Calculated properties

We ran hybrid DFT (HSE06) on an argon interstitial defect in normal spinel MgAl2O4 (remark: the guest may have taken a host atom's site; this charge state isn't settled) and found that its distance from the Ar atom to its nearest neighbour, Mg (charge +3) is 2.50 Å.